When RuIr₃O₈ (No. 71) (+2% uniaxial strain along [100]) is calculated with PBEsol, the electronic density of states near the Fermi level (within about 0.4 eV) is 0.467 states/eV per atom, the elastic strain energy is 6.618 meV per atom and the axial stress under uniaxial loading (tensile positive) is 10.26 GPa.